Calculated properties

Calculations on GeH₄ adsorbed on silicon (100)-(2×1) terminated with one H per dimer atom (not dissociated, surface concentration 0.85E14 cm-2) with ωB97M-V//r²SCAN+rVV10 (remark: not checked against measurements) yield an adsorption energy (negative if bound) of -0.27 eV.
With r2SCAN, we obtain for an In atom (bonded to 5 O; to 6 O without the defect; 2.50 Å from the defect) at an O vacancy holding two H (charge +2; as one H on metal and a hydroxyl; the missing O was bonded to 1 In, 1 Ga and 1 Zn; nearest metals Zn at 1.9 Å, Ga at 2.0 Å, In at 2.5 Å, Ga at 2.7 Å and Ga at 3.1 Å) in InGaZnO₄ (amorphous) (remark: such values missed their lab check, which had only other elements; a learned potential made the glass) a quadrupole coupling C_Q of ¹¹⁵In of 247 MHz and a field-gradient asymmetry η of 0.25.
With PBE0-D3(BJ)//ωB97X-D3(BJ), we obtain for the gas-phase dissociative electron attachment e⁻ + ZrCp(OH)3 → ZrCp(OH)2 + OH⁻ (remark: not checked against measurements) a thermochemical threshold energy at 0 K of 3.31 eV.
Calculations on CH₂CCH₂ on the Al/Ir-terminated (110) surface of IrAl with detailed balance with unit sticking on RPBE//rev-vdW-DF2 (remark: the same calculation in rev-vdW-DF2 missed its lab check on binding energies) yield a log10 of the desorption rate constant in s⁻¹ (200 °C) of 9.9, a log10 of the desorption rate constant in s⁻¹ (300 °C) of 11.2 and a log10 of the desorption rate constant in s⁻¹ (400 °C) of 12.1.
Calculations on the reaction chain-C6* → CCCCC* + C* on Al-terminated RuAl(100) (chain-C6: a chain of bare carbon atoms) with rev-vdW-DF2 (remark: not checked against measurements) yield a reaction energy (each species adsorbed separately) of 0.42 eV.
With TASK on r²SCAN geometries, we obtain for GaAs (space group F-43m) doped with 3.4×10²⁰ cm⁻³ S occupying 1.56% of the As sublattice (neutral dopants arranged periodically, fixed undoped r2SCAN cell, without spin-orbit interaction) (remark: not checked against measurements) a shift of the valence band edge on doping (aligned at the host's cores) of -0.036 eV, a spectral weight kept by the valence band edge of 98 %, a share of the valence band edge on S of 0.5 %, a shift of the conduction band edge on doping (aligned at the host's cores) of -0.112 eV, a spectral weight kept by the conduction band edge of 85 % and a share of the conduction band edge on S of 2.6 %.
With CCSD(T)//ωB97X-D3(BJ), we obtain for the gas-phase ion-pair formation e⁻ + HfCl3(NH3) → HfCl2(NH3)⁺ + Cl⁻ + e⁻ (remark: not checked against measurements) a thermochemical threshold energy at 0 K of 7.60 eV.
With LDA, we obtain for AlN (wurtzite), In content 8.33% of all cation sites, In in alternate (0001) layers only (Al₄₄In₄N₄₈ cell relaxed to zero stress, spatially uniform P reversal passing through the layered hexagonal configuration) (remark: not checked against measurements) a switching barrier of 249.0 meV per formula unit, an energy of the reversed state relative to the start, with the dopants left in place of 0.0 meV per formula unit and a spontaneous polarization (half the charge switched along c) of 134.2 μC/cm².
Calculations on the reaction Co(acac)2(g) + SiHCl3(g) → CoSi(s) + 2/3 CH2CCHCCH(g) + 4/3 C2H4(g) + 4 CO(g) + 2 H2(g) + 3 HCl(g) (acac: acetylacetonate) with rev-vdW-DF2 (remark: this method missed its lab check, putting depositions too far uphill) yield an electronic reaction energy of 10.03 eV, a reaction free energy with each gas at 1 bar (200 °C) of 2.52 eV, a reaction free energy with each gas at 1 bar (300 °C) of 1.18 eV and a reaction free energy with each gas at 1 bar (400 °C) of -0.16 eV.
Calculations on the reaction H2* → 2 H* on Ni/Si-terminated NiSi(111) precovered with 2.6 Si per nm² (1.16 nm² cell) with rev-vdW-DF2 (remark: this method missed its lab check on clean surfaces' barriers) yield an activation barrier from the adsorbed reactant of 0.50 eV, a reverse activation barrier from the separately adsorbed products of 1.13 eV and an energy of the transition state relative to the gas-phase reactant of 0.44 eV.
Calculations on the band of the Hf-N stretch of N bonded to two C and Hf (mixed with the rock of CH3 bonded to N; the lower in wavenumber of 2 such; one mode per cell) at the reacting site after the step Ge-H* + Hf(NEtMe)4 → Ge-Hf(NEtMe)3* + HNEtMe on H/Ge(100)-(2×1) at 1 ML coverage (one H on each dimerized Ge) (computational cell 1.3 nm² in area) with PBEsol (remark: not checked against measurements; the product may have lower forms) yield an infrared intensity (per cell, field normal to the surface) of 0.0 km/mol.
Calculations on interstitial He in 3C-SiC in F-43m (in the lowest form on its migration path) with PBEsol (remark: not checked against measurements) yield an isotropic principal value of the elastic dipole (positive if it expands the crystal) (charge 0) of 5.2 eV.
Calculations on the reaction Ir(C2H4)2Cp(g) + 18 H2O(g) → Ir(s) + 9 CO2(g) + 49/2 H2(g) with CCSD(T) with measured sublimation enthalpies yield a reaction enthalpy at 298 K of 6.77 eV.
Calculations on B on Ga's site next to B on Ga's site in wurtzite GaN in P63mc (in its lowest form at each charge) with HSE06 (remark: the pair may not be bound; its two charges lie on unlike sites or axes; not checked against measurements) yield a transition level above the valence band top at a hydrostatic volume change of -1.5% (+1/0) of 0.802 eV, a transition level above the valence band top at a hydrostatic volume change of +1.5% (+1/0) of 1.074 eV, a transition level above the valence band top at -2% biaxial strain in the (001) plane (+1/0) of 0.473 eV, a transition level above the valence band top at +2% biaxial strain in the (001) plane (+1/0) of 1.264 eV, a transition level above the valence band top at -1% strain under uniaxial stress along [100] in the most favourable orientation (+1/0) of 0.894 eV and a transition level above the valence band top at +1% strain under uniaxial stress along [100] in the most favourable orientation (+1/0) of 1.048 eV.
Calculations on NH₃* dissociation to NH₂* and H* on the Rh(111) surface at a Cp precoverage of 1.3 nm⁻² (slab area 1.57 × 10⁻¹⁴ cm² per cell) with RPBE//rev-vdW-DF2 (remark: the clean surface's cell may differ in width) yield an energy of the transition state less that on the clean surface, both relative to the gas of 0.08 eV.
Calculations on the gas-phase dissociative ionization e⁻ + AlMe2Et → AlMeEt + CH3⁺ + 2 e⁻ with B2GP-PLYP-D3(BJ)//ωB97X-D3(BJ) (remark: not checked against measurements) yield a thermochemical threshold energy at 0 K of 13.20 eV.
With LAK on r²SCAN geometries, we obtain for GaN (P63mc) with Be on 6.25% of the Ga sites (2.7×10²¹ cm⁻³) (periodic array of neutral dopants, at the undoped r2SCAN lattice, no spin-orbit coupling) (remark: the same calculation in HSE06 missed its lab check; the Fermi level is uncertain) a rise of the absorption edge of 0.469 eV.
Calculations on the reaction HfCp(NMe2)3 → C11H22HfN3* + H* (by C-H scission; HfCp(NMe2)3 = (cyclopentadienyl)tris(dimethylamido)hafnium) at a full inhibitor layer of benzaldehyde (bound by benzaldehyde → C7H5O* + ½ H2; 2.5 per nm²) on clean (0001) facet of Ru (A = 1.57 nm², P = 10 Pa) with transition-state theory on optB88-vdW//r²SCAN+rVV10 (remark: not checked against measurements; with estimated vibrations) yield a Arrhenius activation energy of the reaction from the adsorbed state (250 °C) of 1.12 eV, a log10 of the rate constant of the reaction from the adsorbed state in s⁻¹ (250 °C) of -2.4 and a log10 of the reaction probability per collision (250 °C) of -11.3.
Calculations on the aqueous cleavage of the Si-Si bond of Si(BH3⁻)(SiH3)(OH)-SiH3 (a cluster model of silicon with boron) by OH⁻ (extra explicit waters: 3, etchant: 1 M, mechanism: associative) with DLPNO-CCSD(T)/CBS//B3LYP-D4 plus ωB97M-V/SMD solvation (remark: this method missed its lab check; continuum solvation is poor at so high a charge) yield a Gibbs energy of the reactant complex relative to the separated reactants (25 °C) of 11.2 kJ/mol, a Gibbs energy of the first transition state relative to the separated reactants (Si-O forms, 25 °C) of 82.6 kJ/mol, a Gibbs energy of the first intermediate relative to the separated reactants (adduct, 25 °C) of 71.6 kJ/mol, a Gibbs energy of the second intermediate relative to the separated reactants (with the bond broken and a new group on the center, 25 °C) of 19.2 kJ/mol, a Gibbs energy of the third transition state relative to the separated reactants (H transfer, 25 °C) of 28.9 kJ/mol and a Gibbs energy of the product complex relative to the separated reactants (25 °C) of -69.7 kJ/mol.
With r²SCAN+rVV10, we obtain for ZrO₂ (polar orthorhombic, No. 29) doped with V on 12.5% of cation sites and N on 6.25% of anion sites (fully relaxed, single Zr₂₈V₄O₆₀N₄ SQS) (remark: the polar phase is strongly distorted; a more distorted form of the stress-free polar phase is lower) a mean Born effective charge of V of 4.77 e, a mean Born effective charge of Zr of 5.48 e, a mean Born effective charge of O of -2.71 e and a mean Born effective charge of N of -2.44 e.
With r²SCAN+rVV10, we obtain for an adatom of Ni on free-standing monolayer 1T-PtSe2 (remark: such values missed their lab check) a transition level above valence band (0/-1) of 1.42 eV, a transition level below conduction band (0/-1) of 0.15 eV and a transition level relative to the vacuum level (0/-1) of -4.53 eV.
With r2SCAN, we obtain for N on O's site in amorphous In-Ga-Zn oxide (In:Ga:Zn = 4:2:3) (at an O site originally bonded to Ga at 1.85 Å, In at 2.09 Å, In at 2.14 Å) (remark: a learned potential made the glass; not checked against measurements, and a related check on crystals missed; one site in one model; includes a lasting rearrangement of the glass) a transition level above valence band (+1/-1) of 0.52 eV.
With r²SCAN+rVV10//rev-vdW-DF2, we obtain for CH₂NH adsorbed on Al-terminated γ-TiAl(110) (remark: the same calculation in rev-vdW-DF2 missed its lab check on binding energies; the slab's lower magnetic state isn't used) a harmonic free energy of adsorption at 10 Pa (200 °C) of -0.44 eV, a harmonic free energy of adsorption at 10 Pa (300 °C) of -0.16 eV and a harmonic free energy of adsorption at 10 Pa (400 °C) of 0.11 eV.
Calculations on electron-impact cracking of TaO₂F gas to TaO₂⁺ + F + 2e⁻ with CCSD(T)//ωB97X-D3(BJ) (remark: not checked against measurements) yield a thermochemical threshold energy at 0 K of 14.50 eV.